Ba3Tb2P4S16 [Pbcn, #60] was studied in optB86b-vdW, where its formation energy per atom equals -1.3 eV per atom. Within rev-vdW-DF2, B1 calcium monotelluride is found to have an incompressibility of 39 GPa. In experiments on it, the bulk modulus is 42 GPa (NaCl type, mean cation polyhedral modulus, equals crystal's by symmetry). Within r2SCANh, anatase (titanium(IV) oxide) (remark: the highest of several in any direction) is found to have a zone-center LO phonon frequency of 885 cm⁻¹. magnesium aluminium oxide spinel [Fd-3m, #227] was studied in HSE06+D3, where its calculated VBM–CBM gap equals 7.5 eV.